V3Br8 (R-3m) / r2SCAN meta-GGA / Curie point T$_c$ 76 K / mean-field critical temperature 111 K / T$_{CW}$ 111 K / magnon bandwidth 38 meV / spin-wave stiffness 81 meV Å² / exchange stiffness constant A$_{ex}$ 0.78 pJ/m